| Crystal | Space group | System | Theory | Surface energy γ [J/m²] |
|---|---|---|---|---|
| NiFe | R-3m | (11-20) face, d$_{slab}$ = 8.7 Å | PET-OMat-S (machine-learned potential) | 2.3 |